Computed values

Task: estimate the N12 result for a Ba₆Mg₅Ag(100) slab (space group #65) (film thickness 9.0 Å).
Answer: vacuum work function 2.31 eV

Q: What does r2SCAN+rVV10 give for the (11-20) surface of Pd2Ni2AgIn5 (space group P3m1) (8.8 Å film)?
A: The computed electronic band gap is 0.00 eV.

Task: estimate the DFT-HSE06 result for a KHSe₃(100) slab (space group #2) (film thickness 6.3 Å) (remark: doubtful: it includes the strain energy of another functional's geometry).
Answer: surface energy σ 0.10 J m⁻²

Q: What does r2SCAN+rVV10+SOC give for a neutral rhodium-site vacancy in YRh₂Zn₃ (space group #191) (36-atom simulation cell, with respect to the elemental phases) (remark: doubtful: it includes the strain energy of another functional's geometry)?
A: The energy of formation is 1.62 eV.

Q: What does r2SCAN+SOC give for a Zr₂Ru₃PdSi₃(110) slab (space group #38) (film thickness 5.3 Å)?
A: The average DOS within approximately ±0.2 eV of the Fermi level is 0.534 states/eV per atom.

Q: What does r2SCAN+D3(BJ) give for H substituting for O (site 3 of 7) in Al2Ti2GeO9 (space group C2/m) (1 in 18)?
A: The substitution energy E_sub is 4.04 eV.

Q: What does DFT-PBEsol give for neutral antisite yttrium on the platinum sublattice (4-fold site) in Y₂FePt₃Ge₄ (space group #115) (periodic cell with 30 atoms) (remark: doubtful)?
A: The total spin moment per cell is 3.269 Bohr magnetons.

Task: estimate the DFT-PBEsol result for a PbSn₄S₅(100) slab (space group #79) (film thickness 4.6 Å).
Answer: computed lowest direct band-gap energy E_dir 0.241 eV

Task: estimate the HSE06+D3(BJ) result for a neutral Se vacancy (site 2 of 5) in HfPt3Se5Te3 (space group P3m1) (36-atom cell).
Answer: average DOS within approximately ±0.4 eV of the Fermi level 0.244 states/eV per atom

Q: What does WC give for a neutral gold-site vacancy (next to 3 Au, 4 Ca, 3 In and 1 Pd) in Ca₂PdAu₃In₂ (space group #156) (periodic cell with 32 atoms)?
A: The average DOS within approximately ±0.4 eV of the Fermi level is 0.448 states/eV per atom.

Q: What does vdW-DF2 give for a Ba₅Ca(110) slab (space group #123) (film thickness 10.3 Å) (remark: doubtful: it includes the strain energy of another functional's geometry)?
A: The surface energy σ is 0.31 J m⁻².

Task: estimate the r2SCAN+SOC result for a Zr₂Ta₂WC₅(100) slab (space group #12) (film thickness 18.4 Å).
Answer: average DOS within approximately ±0.2 eV of the Fermi level 0.273 states/eV per atom

Task: estimate the DFT-PBEsol result for a substitutional molybdenum impurity at the indium site in phi-AgIn₂ (1 of 16 replaced).
Answer: average DOS within approximately ±0.4 eV of the Fermi level 0.479 states/eV per atom, spin polarisation in the vicinity of the Fermi level -0.99 %, total spin moment per cell 0.829 Bohr magnetons and maximum local spin moment 0.686 Bohr magnetons

Task: estimate the DFT-r2SCAN result for a Hf₄VN₄(100) slab (space group #87) (film thickness 6.9 Å).
Answer: surface energy σ 2.09 J m⁻²

Task: estimate the DFT-PBEsol result for a slab cut parallel to the (010) plane of Co₅Pt₆Cu (~11 Å thick ({110} of the parent tetragonal lattice), outermost Co replaced by Ir).
Answer: average DOS within approximately ±0.2 eV of the Fermi level 1.269 states/eV per atom, spin polarisation in the vicinity of the Fermi level -11.78 % and maximum local spin moment 1.886 Bohr magnetons

Q: What does HISS+SOC give for a tetragonal zircon bismuth vanadate(100) slab (film thickness 7.3 Å) (remark: doubtful: it includes the strain energy of another functional's geometry)?
A: The surface energy σ is 0.24 J m⁻².

Task: estimate the HSE12s result for a substitutional gold impurity at the magnesium site (site 2 of 3) in Mg₆LaCu₂ (space group #123) (1 of 24 replaced).
Answer: average DOS within approximately ±0.4 eV of the Fermi level 0.468 states/eV per atom

Q: What does SevenNet-l3i5 (machine-learned potential) give for KTcO₃ (space group #11)?
A: The lowest q = 0 optical phonon frequency ν_opt (minus sign if imaginary) is 37.13 cm^-1.

Task: estimate the DFT-r2SCAN result for a Ta₃WMo₈(001) slab (space group #71) (film thickness 4.8 Å).
Answer: vacuum work function 3.93 eV

Task: estimate the DFT-PBEsol result for VCr₃ (space group #123).
Answer: average DOS within approximately ±0.4 eV of the Fermi level 0.608 states/eV per atom

Q: What does DFT-HSE06 give for the (100) surface of SrRh2Zn2 (space group I4/mmm) (10.6 Å film)?
A: The computed electronic band gap is 0.00 eV.

Task: estimate the DFT-r2SCAN result for a TiV₅(100) slab (space group #65) (film thickness 4.3 Å).
Answer: average DOS within approximately ±0.2 eV of the Fermi level 1.085 states/eV per atom

Q: What does DFT-PBEsol give for a substitutional antimony impurity at the magnesium site in MgZn₂WN₄ (space group #121) (1 of 5 replaced)?
A: The total spin moment per cell is 1 Bohr magnetons and the maximum local spin moment is 0.138 Bohr magnetons.

Q: What does DD-r2SCANH give for a substitutional aluminum impurity at the gallium site (next to 1 Ga, 2 Se and 1 Te) in InGa₃TeSe₃ (space group #1) (1 of 12 replaced)?
A: The computed largest E_g near the Fermi energy is 1.669 eV and the computed HOMO-LUMO gap is 1.669 eV.

Task: estimate the optB88-vdW result for neutral interstitial arsenic in As₁₀Te₃ (space group #166) (52-atom simulation cell, As-rich chemical potentials) (remark: doubtful: it includes the strain energy of another functional's geometry).
Answer: energy of formation 2.69 eV

Q: What does DFT-r2SCAN give for a ζ-Fe2N-type CV₂(110) slab (film thickness 3.5 Å)?
A: The average DOS within approximately ±0.2 eV of the Fermi level is 0.732 states/eV per atom.

Q: What does DFT-r2SCAN give for ZrAg₂ (space group #139)?
A: The a is 3.541 Å, the cell length c is 9.018 Å, the D_calc is 9.016 g/cm3, the mean nearest-neighbor separation is 2.893 Å and the closest atom–atom distance is 2.866 Å.

Q: What does DFT-HSE06 give for AuCoS₂ (space group #13)?
A: The computed largest E_g near the Fermi energy is 0.762 eV and the computed HOMO-LUMO gap is 0.762 eV.

Task: estimate the DFT-HSE06 result for FeCo₂ (space group #164).
Answer: magnetization M 2.33 Bohr magnetons per atom

Task: estimate the DFT-PBEsol result for neutral antisite silicon on the cobalt sublattice in DyCo₂Si₂ (space group #139) (25-atom simulation cell, with respect to the elemental phases).
Answer: energy of formation 1.12 eV

Task: estimate the DFT-PBEsol result for the (110) surface of Ra2LuMoO6 (space group Fm-3m) (8.9 Å film).
Answer: vacuum work function 2.97 eV

Q: What does HISS give for an Au₂SnBi(112̄0) slab (space group #187) (film thickness 4.5 Å)?
A: The average DOS within approximately ±0.2 eV of the Fermi level is 0.312 states/eV per atom.